DFT results

crystal, system, functional, remark, result
bare β-Ga2O3(010), "ordered monolayer of the amine C4H11N (R-NH2 → RNH2*, R = butyl), 1.46 molecules per nm², 1 per cell", optB88-vdW on rev-vdW-DF2 geometries, "not checked against measurements; the uncoated surface has a lower, rebuilt form", "reaction energy per molecule (from the uncoated surface and the gas, negative if favourable) -2.45 eV"
bare MgO(100) surface, "ordered monolayer of the carboxylic acid C13H26O2 (R-COOH → RCOO* + H*, R = dodecyl, H* on a surface anion), coverage 4.55 molecules nm⁻², 2 per surface cell", rev-vdW-DF2, not checked against measurements, "reaction energy per molecule (from the uncoated surface and the gas, negative if favourable) -2.41 eV; reaction energy per area (from the uncoated surface and the gas, negative if favourable) -10.9 eV/nm²"
unmodified aluminum (111), "ordered monolayer of the phosphonic acid C12H24F3O3P (R-PO(OH)2 → RPO3H* + ½ H2, R = 12,12,12-trifluorododecyl), coverage 4.84 molecules nm⁻², 1 per surface cell", rev-vdW-DF2, not checked against measurements; a thicker slab binds a little more weakly, "reaction energy per molecule (from the uncoated surface and the gas, negative if favourable) -3.37 eV; reaction energy per area (from the uncoated surface and the gas, negative if favourable) -16.3 eV/nm²"
bare NiAl(110) surface, "ordered monolayer of the thiol C12H10S (R-SH → RS* + ½ H2, R = biphenyl-4-yl), coverage 3.46 molecules nm⁻², 2 per surface cell", BEEF-vdW on rev-vdW-DF2 geometries, not checked against measurements, "reaction energy per molecule (from the uncoated surface and the gas, negative if favourable) -1.21 eV; work function of the uncoated surface 4.91 eV"
bare rutile SnO2(110), "ordered monolayer of the sulfonic acid C18H38O3S (R-SO3H → RSO3* + H*, R = octadecyl, H* on a surface anion), 3.11 molecules per nm², 2 per cell", rev-vdW-DF2, not checked against measurements; sensitive to the slab's thickness, "reaction energy per molecule (from the uncoated surface and the gas, negative if favourable) -4.03 eV; reaction energy per area (from the uncoated surface and the gas, negative if favourable) -12.5 eV/nm²"